## BeO (P42/mnm), Br substituting for O, 1 in 32
LDA results
remark: doubtful: it includes the strain energy of another functional's geometry
ΔE_sub: 11.51 eV

## KAu3Sn3 (Pmmn), (010) surface, 11.5 Å film
HSE06 results
mean density of states in a window of roughly ±0.2 eV centred on E_F: 0.319 states/eV per atom

## CaF₆Ti (#225)
HSE06 results
a: 8.255 Å
D_calc: 2.384 g/cm³
mean nearest-neighbour distance: 1.914 Å
shortest interatomic distance d_min: 1.864 Å

## Mg3GaSn4 (Pmmm)
r2SCAN results
a: 4.331 Å
unit-cell parameter b: 4.512 Å
cell parameter along the c axis: 9.526 Å